| compound | symmetry | functional | remark | result |
|---|---|---|---|---|
| Mo2NiAg | Pmm2 | PBEsol | - | mean density of states in a window of roughly ±0.4 eV centred on EF 0.846 states/eV per atom |
| tetragonal PbTiO3 | P4mm | PBEsol | doubtful: it relaxed to a cell whose proportions differ from the given one's by over 8% | effective mass of electrons 0.80 m_0 |